DFT results

MACE-MPA-0 (machine-learned potential) run on orthorhombic AlB2N2P(100) (space group Imm2, #44), slab thickness = 8.0 Å finished: surface energy σ = 0.7 J/m²
DFT (PBEsol) run on β-Si3N4 (space group P63/m), neutral N vacancy (site 2 of 2), 28-atom cell (remark: doubtful) finished: total spin magnetic moment of the cell = 0.219 μ_B, maximum spin magnetic moment on a single atom = 0.032 μ_B
DFT (r2SCAN) run on orthorhombic Ga6SbBi5 (space group Pmm2, #25), neutral vacant Ga site (site 2 of 4), supercell size: 24 atoms finished: density of electronic states g(E) within roughly 0.4 eV on either side of the Fermi level = 0.340 states/eV per atom
PET-MAD-S 1.6 (machine-learned potential) run on orthorhombic ordered NbAs0.5P0.5 (space group Imm2, #44) finished: isotropic shear modulus μ (Hill approximation) = 92.85 GPa, polycrystalline Young's modulus (Hill) = 234.1 GPa